Calculated properties

Q: What does PBEsol+D3 give for orthorhombic BaMgTe2 (space group Cmcm, orthorhombic) (remark: doubtful: it includes the strain energy of another functional's geometry)?
A: The formation energy is -1.24 eV/atom.

Task: estimate the r2SCAN result for TiNbPt6 (space group P4/mmm).
Answer: density of states within about 0.2 eV of the Fermi level 1.020 states/eV per atom

Task: estimate the MACE-MPA-0 (machine-learned potential) result for HfTaGa (space group Fmmm).
Answer: shear modulus (Hill average) 59.36 GPa, Young's modulus (Hill average) 157.9 GPa, Poisson's ratio (Hill average) 0.330, longitudinal speed of sound in a polycrystal 4.201 km/s, transverse speed of sound in a polycrystal 2.118 km/s and elastic Debye temperature 270.0 K

Task: estimate the r²SCAN+D3(BJ)-ATM result for AuInPd2 (space group P4mm).
Answer: volume 16.8 Å³/atom

Q: What does LDA give for rhombohedral YAuSe2 (space group R-3m, rhombohedral)?
A: The volume is 28.1 Å³/atom.

Task: estimate the PBEsol result for monoclinic Hg3STe2 (space group C2, monoclinic).
Answer: bulk modulus 23 GPa

Q: What does HSE06 give for orthorhombic NiPtCuAl (space group Pmmm, orthorhombic)?
A: The formation energy is -0.63 eV/atom.

Q: What does WC give for triclinic AgMnInTe3 (space group P1, triclinic) (-1.5% biaxial strain in the (100) plane)?
A: The theoretical band gap is 0.46 eV.